Simulation summary

PET-OMAD-S (machine-learned potential) gives BeAl2SiN4 [I-42m, tetragonal] an E_form of -1.39 eV/atom.

PBEsol gives NaScPb2O6 [R3] an E_form of -1.69 eV/atom.

HSE06 predicts that CuGa3As2Te2 [P-4m2] (+1% biaxial strain in the (110) plane) has a calculated Eg of 0.85 eV.

AM05 gives K2NiF4-type rubidium tetrafluoromanganate(II) (remark: not the ground state) a frequency of the lowest Γ-point optical mode (negative values denote imaginary frequencies) of 63.77 1/cm.

sX-LDA predicts that iridium triantimonide [Im-3, cubic] (-0.8% isotropic strain within the (111) plane) (remark: doubtful: the gap is so narrow that the bands may be crossed or inverted) has a calculated minimum direct energy gap of 0.021 eV.

PBEsol predicts that Cd2Sc3InO8 [R-3m, rhombohedral] (-3.6% isotropic strain within the (0001) plane) (remark: without LO-TO splitting) has a top zone-centre optical mode of 647 1/cm.

PBEsol gives Zr4AgZn [P4/mmm, tetragonal] a B0 of 110 GPa.

PBEsol predicts that NbRh2Pt [P4/mmm, tetragonal] has a mean atomic volume of 14.6 Å3/atom.

PBEsol gives Zr2TiAu [P4/mmm] (-0.8% biaxial strain in the (100) plane) a mean atomic volume of 19.2 Å3/atom.

HSE06 gives GeS2 [P3121] a frequency of the lowest Γ-point optical mode (negative values denote imaginary frequencies) of 52.30 1/cm.

r2SCAN predicts that RbBeP [P-6m2, hexagonal] (keeping the RbBeAs lattice) has a mean distance to the closest neighbouring atom of 2.694 Å and an average distance from the P site to its 3 nearest neighbors of 2.251 Å.

WC+SOC gives Zr2TiRh [P4/mmm, tetragonal] a DOS within ~0.2 eV of EF of 1.341 states/eV per atom and a ⟨vF⟩ of 2.512 10⁵ m/s.